cobalt monosilicide (CoSi) (space group P6_3/mmc, #194)
functional: AM05
remark: doubtful: it includes the strain energy of another functional's geometry
formation energy: -0.44 eV/atom
measured: CoSi (P213): formation enthalpy -100.3 kJ/mol, or -0.5198 eV/atom

TiV6Ga (space group Amm2, #38)
functional: rMS-RPBEl
remark: doubtful: it includes the strain energy of another functional's geometry
formation energy: -0.10 eV/atom

Hf4Nb4NiPd3 (space group I4mm, #107)
functional: PBEsol
formation energy: -0.37 eV/atom

RuPt3 (space group Pm-3m)
functional: r2SCAN
formation energy: 0.07 eV/atom